- CaBiS2F, sheet: r2SCAN cell parameter a 3.934 Å, vertical distance between the top and bottom atoms 10.78 Å
- MoAlB MAB phase(001) surface (Cmcm, #63), 4.6 Å film: LDA (remark: doubtful: the k-mesh, or the interpolation on it, may be too coarse) work function φ 4.58 eV
- BaH2 (Pnma), (001) surface, 11.6 Å film: PBE IP 3.68 eV
- FeCo2Ni2 (I4/mmm, #139): PET-OMat-S (machine-learned potential) (remark: without LO-TO splitting) maximum zone-center phonon frequency (no LO-TO splitting) 276 cm-1
- zinc-blende ScN (F-43m), (110) surface, 10.3 Å film: r2SCAN surface formation energy 1.73 J/m2
- LiCaAlF6(11-20) surface (P312, #149), 5.0 Å film: PET-OMAD-S (machine-learned potential) surface formation energy 0.70 J/m2
- Si4GeC3 (P-43m, #215), neutral carbon interstitial (C_i), 32-atom cell, from the pure elements: PBE formation enthalpy 1.95 eV
- GeS, atomically thin sheet: HSE06 electron affinity (EA) 3.10 eV
- NiCu4 (R-3m): EAM (force field) Hill shear modulus 55.18 GPa, Young's modulus E in the Hill approximation 146.9 GPa, single-crystal elastic constant C11 240.0 GPa, single-crystal elastic constant C12 106.4 GPa, single-crystal elastic constant C13 86.04 GPa, single-crystal elastic constant C33 270.0 GPa
- ZrO2, (001)-oriented film, about 14 Å thick: LDA electron affinity (EA) 3.27 eV
- wolframite-type ScTaO4 (P2/c, #13): SevenNet-0 (machine-learned potential) V/N 12.0 Å3/atom
- MgPbSSe(11-20) surface (R3m, #160), 6.1 Å film: PBE IP 4.57 eV